a regular Si-Si bond with added F near the interface of nitrided SiO2 on Si(001), 1.2 Å into the Si from interface 1
functional: TASK
remark: one site in one model; the same calculation in HSE06 missed its lab check
transition level above valence band of Si (+1/-1): 0.59 eV